Within r²SCAN+rVV10 with HSE06 band edges, R-3m KErTe2(10-14) on Pm-3m BaSnO3(100) (remark: 4f levels left out) is found to have a valence-band edge of KErTe2 above that of BaSnO3 of 3.38 eV and a conduction-band edge of KErTe2 above that of BaSnO3 of 2.44 eV.
NiSi on top of Si(001) was studied in r²SCAN with HSE06 band edges, where its Schottky barrier height for electrons equals 0.573 eV and its Schottky barrier height for holes equals 0.546 eV. Experimentally, NiSi on Si has a Schottky barrier for electrons of 0.65 eV and a Schottky barrier for holes of 0.45 eV (p-type).
CaF2(110) with a GaP(110) overlayer, fit 4 was studied in r²SCAN+rVV10, where its work of separation equals 0.452 J/m2, its shortest distance across the interface equals 1.91 Å and its dipole-induced potential shift at the interface equals 2.30 eV.
Within r²SCAN+rVV10 with HSE06 band edges, the BaSiN2(010)/KCl(110) heterojunction is found to have a valence-band edge of BaSiN2 above that of KCl of 4.40 eV and a conduction-band edge of BaSiN2 above that of KCl of 1.94 eV.
Within r²SCAN+rVV10, hexagonal CuAlO2(10-10) with a TiCoSb(100) overlayer is found to have a work of separation of 1.04 J/m2, a shortest distance across the interface of 1.91 Å and a dipole-induced potential shift at the interface of -0.0323 eV.
YScO3/LaScO3 on BiScO3(001) was studied in a dielectric-dependent hybrid + SOC, where its valence-band edge of YScO3 above that of LaScO3 equals 0.0769 eV, its calculated energy gap of YScO3 equals 6.38 eV and its calculated energy gap of LaScO3 equals 6.18 eV.
Within r²SCAN+rVV10, In2Si2O7(110) with a NbP(103) overlayer is found to have a shortest distance across the interface of 2.17 Å and a dipole-induced potential shift at the interface of 0.213 eV.
the InP(110)/NaInSe2(10-14) heterojunction was studied in r²SCAN+rVV10 with HSE06 band edges, where its valence-band edge of InP above that of NaInSe2 equals 0.932 eV and its conduction-band edge of InP above that of NaInSe2 equals 0.533 eV.
a bilayer with BN on top of GeI2 was studied in r²SCAN+rVV10, where its binding energy Eb equals 12.9 meV/Å², its vertical distance between the layers equals 3.61 Å and its interface dipole (ID) equals -0.0914 eV.
Within r²SCAN+rVV10, BaTiF6(01-12) with a ZrB2(10-11) overlayer is found to have a shortest distance across the interface of 1.50 Å and a dipole-induced potential shift at the interface of -0.0605 eV.
Within r²SCAN+rVV10, TiO2(110) (P42/mnm) with a NiGe(101) overlayer is found to have a shortest distance across the interface of 1.87 Å and a dipole-induced potential shift at the interface of -0.478 eV.
cubic CdS(110) with a LaZn(110) overlayer was studied in r²SCAN+rVV10, where its shortest distance across the interface equals 2.55 Å and its dipole-induced potential shift at the interface equals -1.27 eV.
the AlGaAs2(100) [zincblende (110)]/ScAl3N4(010) [wurtzite (11-20)] heterojunction was studied in r²SCAN+rVV10 with HSE06 band edges, where its valence-band edge of AlGaAs2 above that of ScAl3N4 equals 1.93 eV and its conduction-band edge of AlGaAs2 above that of ScAl3N4 equals -1.36 eV.
CdZn7Se8 (F-43m) was studied in r2SCAN, where its average volume per atom equals 23 Å^3/atom.
Within r²SCAN+rVV10, Mg3P2(110) with a MoSi2(001) overlayer (remark: this method failed a lab check: work of separation) is found to have a work of separation of 1.39 J/m2.
Within r2SCAN, amorphous La0.9Ti0.1O1.55 on top of GaN (remark: a learned potential made the glass) is found to have a density of the dielectric of 6.00 g/cm^3 and a high-frequency dielectric constant of the insulator of 4.31.